DFT results

| compound | symmetry | system | experiment | method | remark | result |
|---|---|---|---|---|---|---|
| Au2AgAl(110) slab | P4/mmm | film thickness 4.4 Å | - | r2SCAN | - | density of states within about 0.2 eV of the Fermi level 0.486 states/eV per atom |
| TlNiGaF6(11-20) slab | P312 | film thickness 10.4 Å | - | PBEsol | - | ionization energy 6.2 eV |
| AgSnF6 | P-1 | neutral Va_{F} (site 3 of 3), 32-atom supercell, referenced to the pure elements | - | r2SCAN | - | defect formation energy 1.9 eV |
| Zr4AuAg(110) slab | P4/mmm | film thickness 9.2 Å | - | SG4 | doubtful: it includes the strain energy of another functional's geometry | surface energy 1.9 J/m2 |
| Y2PtN2 | I4/mmm | neutral Pt_{Y}, supercell size: 25 atoms | - | r2SCAN | - | mean outward shift of the defect site's first shell of neighbours -0.066 Å; largest shift of a host atom 0.194 Å |
| SrCaZrPbO6 | R3 | - | - | PBEsol | - | energy of formation -2.6 eV/atom |
| Sc4CNO2 | I4/mmm | (100) surface, 4.5 Å film | - | PBEsol | - | work function 2.1 eV |
| BaBi2O4 | R-3m | sheet, 3 layers | - | HISS | - | calculated band gap 3.6 eV |
| NaRaIrH6 | F-43m | - | - | PBEsol | doubtful | hole mass (harmonic mean over directions) 4.755 m_e |
| Ba3ZnN2O | P4/mmm | Ge_{N}, sublattice concentration 1/8 | - | HISS | - | calculated widest gap near the Fermi level 0.997 eV; calculated gap between filled and empty levels 0.000 eV; net spin moment of the cell 1 μB; largest spin moment on one atom 0.207 μB |
| Ti4C2PSe | P-6m2 | neutral Va_{Ti} (site 1 of 2), 32-atom supercell, referenced to the pure elements | - | PBEsol | - | defect formation energy 4.8 eV |
| CaZrO3(010) slab | Cmcm | film thickness 5.2 Å | - | HISS | - | calculated band gap 3.3 eV |
| CaAg2GeS4(100) slab | I222 | film thickness 6.8 Å | - | BEEF-vdW | doubtful: it includes the strain energy of another functional's geometry | surface energy 0.2 J/m2 |
| Ir2PdSn4(10-11) slab | R-3m | film thickness 3.6 Å | - | r²SCAN+D3(BJ)-ATM | - | calculated band gap 0.0 eV |
| SrCuZnGe2(100) slab | P4/nmm | film thickness 6.4 Å | - | HSE06 | doubtful: it includes the strain energy of another functional's geometry | surface energy 0.8 J/m2 |
| VNi2Te3 | P2_1/m | neutral Te_{Ni} (8-fold site), supercell size: 24 atoms | - | r²SCAN+D3(BJ) | - | density of states within about 0.4 eV of the Fermi level 0.592 states/eV per atom |
| Na3PS4 | Pmn2_1 | - | Na3PS4 (cubic, I-43m): density = 2.2 g/cm³ (approximate value) | HSE06 | - | density 1.825 g/cm³; mean distance to the nearest neighbour 2.293 Å; lattice constant a 8.422 Å; lattice constant b 7.279 Å; lattice constant c 6.773 Å; mean distance from P to its 4 nearest neighbours 2.039 Å |
| NbCoB2 | Pnma | Rh_{Co}, sublattice concentration 1/8 | - | r²SCAN+rVV10 | - | density of states within about 0.4 eV of the Fermi level 0.496 states/eV per atom |
| BaRh2B2 | I4/mmm | neutral B_{i}, 25-atom supercell, referenced to the pure elements | - | r2SCAN | - | defect formation energy 1.1 eV |
| Cs2NaLaBr2Cl4 | I4/mmm | - | - | PBEsol | - | volume 34 Å³/atom |
| CrIrNi | P21/m | - | - | r2SCAN | - | shortest distance between two atoms 2.499 Å |
| cubic pyrochlore Ca2Nb2O7 | - | Rh_{Nb}, sublattice concentration 1/8 | undoped Ca2Nb2O7 (phase not stated): band gap = 4.3 eV (powder) | r²SCAN+D3(BJ) | - | calculated widest gap near the Fermi level 1.439 eV; calculated gap between filled and empty levels 0.000 eV |
| Hf2WIrO8 | Cmm2 | neutral Va_{Hf} (site 2 of 2), supercell size: 24 atoms | - | r2SCAN | - | mean outward shift of the defect site's first shell of neighbours 0.123 Å; largest shift of a host atom 0.194 Å |
| SbAs3Se6 | Pmc21 | - | - | PET-OMat-S+D3(BJ) (machine-learned potential) | - | shear modulus (Hill average) 9.98 GPa; Young's modulus (Hill average) 26.68 GPa; highest zone-centre vibration of the computed cell 252.5 cm⁻¹; energy of mixing from Sb2Se3 and As2Se3 in the Pnma structure 7.383 meV/atom; Poisson's ratio (Hill average) 0.337 |